First-principles data

At the HSE06 hybrid DFT level, BaSb₂(PO₄)₄ in R-3 shows a calculated min. direct gap of 3.97 eV and a calculated band gap in the presence of spin-orbit coupling of 3.72 eV. At the r2SCAN meta-GGA level, Hf₂O(AsO₄)₂ in Cmce shows a crystal density of 5.89 g/cc, an E_hull (compound itself excluded from the hull) of 15 meV per atom and a cohesive energy of 5.85 eV atom⁻¹. According to r2SCAN meta-GGA, the (110) surface of MgFeIr2 in Fm-3m has a surface formation energy of 2.23 J m-2. At the r2SCAN meta-GGA level, MgZn₂S₃ in Cmc2₁ shows a volume per atom of 20.6 Å^3/atom. According to DFT (PBEsol), Ti₂Rh₃Ga in C2/m has a calculated band gap of 0.00 eV. At the r2SCAN meta-GGA level, Ta₃Be₂Si (1 3 0) in Cmcm shows a surface formation energy of 3.16 J m-2. At the r2SCAN meta-GGA level, La₃Mg₃Ni₂Rh in P-62m shows a crystal density of 5.83 g/cc, an E_hull (compound itself excluded from the hull) of 25 meV per atom, a cohesive energy of 3.85 eV atom⁻¹ and a density of states at the Fermi energy of 0.67 per eV per atom. According to HSE06 hybrid DFT, Ta2O5 in Pmmn has a net magnetization of 0.00 μB per atom.